Calculations on an atomically thin sheet of ordered Cd0.5Zn0.5Cl2 (ε_biax = +2% in plane) with PW91 yield an electron affinity of 4.17 eV.

With PBE, we obtain for GeTi2O4 [Fd-3m] an E_form of -2.20 eV per atom.

With optB88-vdW, we obtain for SrNbO3 [P4/mbm] a density of electronic states g(E) within roughly 0.2 eV on either side of the Fermi level of 0.248 states/eV per atom.

Calculations on CaCu2Si2 [No. 139] (pressurized to 6 GPa) with rSCAN yield a computed bandgap of 0.00 eV.

Calculations on Pd3Sn2Sb2 [Cm] with LAK yield a density of electronic states g(E) within roughly 0.2 eV on either side of the Fermi level of 0.328 states/eV per atom.

Calculations on Mn2Co3Ni3 [No. 25] with PET-OMat-S (machine-learned potential) yield an E_form of -0.02 eV per atom.

With rev-vdW-DF2, we obtain for Sn2Ge2SSe3 [No. 6] ((001) biaxial strain, ε = +1.6%) (remark: doubtful: the k-points may have missed a band edge, or a crossing of bands) an electron effective mass of 0.26 m₀.

Calculations on Na5LiS6 [Amm2] (+1.6% biaxial strain in the (010) plane) with PBE yield an electron effective mass of 0.36 m₀.